Calculated properties

With LAK, we obtain for NbTiSi2 (Cmmm, #65) (ε_biax = +2.4% in the (001) plane, all other strains zero) a density of states within about 0.2 eV of the Fermi level of 0.462 states/eV per atom, an energy relative to the unstrained cell of 16.35 meV/atom and a mean in-plane stress, positive in tension of 6.850 GPa.
With DFT-PBEsol, we obtain for zinc germanium nitride (R-3m, #166) a lowest optical phonon at the zone centre (negative if imaginary) of 92.24 cm⁻¹.
With rev-vdW-DF2, we obtain for W2Se3Te (P3m1, #156) (biaxially strained by +1% in the (0001) plane) a lattice constant a of 3.393 Å, a lattice constant c of 13.29 Å, a density of 9.181 g/cm³, a mean distance to the nearest neighbour of 2.588 Å, a shortest distance from Te to its first shell of neighbours of 2.723 Å and a longest distance from Te to its first shell of neighbours of 2.723 Å.
Calculations on a sheet of calcium chloride (+1.2% in-plane biaxial strain) with DFT-r2SCAN yield an ionization energy of 8.51 eV.
Calculations on ZrHf4N5 (R-3m, #166) (at 3 gigapascals) with DFT-PBE yield a calculated band gap of 0.00 eV.
With DFT-PBEsol, we obtain for NiPdGe (P4/nmm, #129) (biaxially strained by +1.5% in the (001) plane) a calculated band gap of 0.00 eV.
Calculations on CdV2Sc2Mg (Cmmm, #65) (biaxially strained by +1.6% in the (001) plane) with DFT-PBE yield a volume of 19.7 Å³ per atom.
Calculations on 2H-SiC (P63mc) (+2.25% shear strain between [0001] and [1-100]) with DFT-PBEsol yield a lowest optical phonon at the zone centre (negative if imaginary) of 253.3 cm⁻¹, a mean electronic relative permittivity of 7.136 and a long-wavelength refractive index (mean over directions) of 2.671. As measured, unstrained SiC (2H, P63mc) has an electronic permittivity of 6.84 (along c) and a refractive index of 2.6686 (at 500 nm).
With DFT-PBE, we obtain for NiZrGe2Si2 (F222, #22) a density of states within about 0.2 eV of the Fermi level of 0.585 states/eV per atom.
With DFT-PBE, we obtain for RbBrF6 (R-3) a calculated smallest direct gap of 4.084 eV.
Calculations on Ga4SeS3 (P-6m2, #187) with GLLB-SC (remark: doubtful) yield an electron effective mass of 0.22 electron masses.
Calculations on PbCdSSe (R3m, #160) (constrained to the CdHgSSe lattice) with DFT-PBE yield a mean distance to the nearest neighbour of 2.602 Å and a mean distance from the Pb site to its 4 nearest neighbours of 2.816 Å.
Calculations on InAuS2 (P3m1, #156) with PET-MAD-S 1.6 (machine-learned potential) yield a lowest optical phonon at the zone centre (negative if imaginary) of 23.90 cm⁻¹.
Calculations on lanthanum scandate (P3m1, #156) with DFT-PBEsol yield a hole mass (harmonic mean over directions) of 1.971 m_e.
With DFT-PBE, we obtain for GaTlPAs (Pmm2, #25) (biaxially strained by -1.5% in the (001) plane) a volume of 25.7 Å³ per atom.
With PBE+D3(BJ), we obtain for YAuS2 (P3m1, #156) a formation energy of -1.13 eV per atom.